r2SCAN+rVV10 predicts that the (100) surface of As3 Ga3 In2 S3 [Pmm2] has a surface formation energy of 0.70 J/m2.

r2SCAN+rVV10 predicts that the (0001) surface of Ge1 O6 Pb1 Te1 [P312] (remark: may be polar) has a surface formation energy of 1.72 J/m2.

r2SCAN+rVV10 predicts that the (103) surface of La-Ag-Bi compound LaAg<sub>2</sub>Bi<sub>2</sub> [P4/nmm] (remark: perhaps lowered by a distortion) has a surface formation energy of 0.52 J/m2.

GGA-PBEsol predicts that the (11-22) surface of niobium cobalt germanide (Nb<sub>2</sub>Co<sub>3</sub>Ge) [P6<sub>3</sub>/mmc] (spin-unpolarized) has a surface formation energy of 2.65 J/m2.

r2SCAN+U gives the (2-1-16) surface of MgCdFe2Ti2(PO4)6 [R3] (remark: perhaps lowered by a distortion) a surface formation energy of 0.81 J/m2.

RPBE gives the (21-30) surface of hexagonal PtSn a surface formation energy of 0.79 J/m2.

r²SCAN gives the (001) surface of Mn-Ni compound MnNi<sub>2</sub> [I4<sub>1</sub>/amd] a surface formation energy of 2.11 J/m2.

r²SCAN gives the (001) surface of SrPdAl6 [P4/mmm] a surface formation energy of 1.17 J/m2.

r²SCAN gives the (001) surface of titanium niobium carbide (Ti<sub>2</sub>Nb<sub>2</sub>C<sub>3</sub>) [C2/m] a surface formation energy of 2.57 J/m2.

r²SCAN gives the (101) surface of Al8 In8 O32 Sn1 Zn7 [Fmm2] a surface formation energy of 1.01 J/m2.

r2SCAN+rVV10 predicts that the (001) surface of indium tin sulfide (In<sub>2</sub>SnS) [I-42d] has a surface formation energy of 0.60 J/m2.

r²SCAN gives the (11-1) surface of nickel platinum silicide (Ni<sub>2</sub>PtSi<sub>4</sub>) [C2/m] (spin-unpolarized) a surface formation energy of 1.50 J/m2.

r2SCAN+rVV10 predicts that the (21-31) surface of lanthanum uranium oxide (La<sub>6</sub>UO<sub>12</sub>) [R-3] has a surface formation energy of 1.05 J/m2.

r²SCAN predicts that the (100) surface of RbPt5Ge2 [Immm] has a surface formation energy of 0.90 J/m2.

r²SCAN gives the (30-34) surface of zirconium tin selenide (Zr<sub>5</sub>Sn<sub>3</sub>Se) [P6<sub>3</sub>/mcm] a surface formation energy of 1.36 J/m2.

r²SCAN predicts that the (010) surface of CrMoO4 [Cmmm] has a surface formation energy of 0.97 J/m2.